Computed values

Calculations on Al$_2$GaSe$_2$S in Cm, no. 8 with PBE+D3(BJ) yield a m$_h$* (harmonic average over directions) of 0.408 m_0.
With DFT (LDA), we obtain for SnGeSi2O8 in C2 a m$_h$* (harmonic average over directions) of 2.581 m_0, a VRH shear modulus G of 22.79 GPa, an E$_{VRH}$ of 48.36 GPa and a maximum zone-centre phonon frequency ω$_{max}$ of the modelled cell of 1074 1/cm.